First-principles data

TlInCl2 (space group C2/m) by r²SCAN, averaged at 300 K -> avg. mh* 0.48 m_e
NaAg2 (space group Fd-3m) by anisotropic Eliashberg theory in PBEsol -> Tc obtained by solving the anisotropic Eliashberg equations 0.0 K
potassium lutetium tetrafluoride (space group Pmma) by r²SCAN -> volume per atom 16.9 Å^3/atom
rock-salt lanthanum monophosphide by r²SCAN -> average electron effective mass 0.16 m_e
Cs4PtAu3 (space group C2/m) by r²SCAN+rVV10 -> formation energy -0.27 eV atom⁻¹
GaSiS (space group R-3m) by a calculation of effective masses (r²SCAN on HSE06's structure, without spin-orbit coupling) -> hole effective mass in the lightest direction 0.32 m_e, splitting between the top two valence bands at the VBM 0.00 eV, minimum energy separation to the next conduction band for states near the CBM 0.94 eV, smallest energy separation to the next band among states near the valence band maximum 0.00 eV, splitting between the spin-up and spin-down conduction band minima 0.00 eV, depth of the highest opposite-spin valence state below the valence band maximum 0.00 eV
tetragonal silver tetraiodocadmate (space group I-42m) by r²SCAN+rVV10 -> max. k_t² 3.8 %, highest longitudinal piezoelectric charge constant 16.5 pC/N, piezoelectric coefficient e33 along the direction of its maximum 0.25 C m⁻², maximum effective transverse piezoelectric coefficient e31,f 0.25 C m⁻², highest longitudinal piezoelectric g constant 261.8 mV m/N, max. harvester FoM e31,f²/ε 1.0 GPa
LiZr2NbIn2 (space group P4/mmm) by PBEsol -> magnetization M 0.00 μB/atom